- Ni9Al6Si10 (R3m, rhombohedral): r2SCAN meta-GGA G-modulus 89 GPa, E 227 GPa
- RuIr2Zn9 (P6_3/mmc, hexagonal): r2SCAN meta-GGA G-modulus 55 GPa, E 147 GPa
- RbLa4As2Te3 (P63/mmc): r2SCAN meta-GGA G-modulus 25 GPa, E 63 GPa
- B2 CoAl (Pm-3m): GGA-PBEsol G-modulus 128 GPa, E 315 GPa; vs expt.: Young's modulus = 300 GPa (B2, 250 K)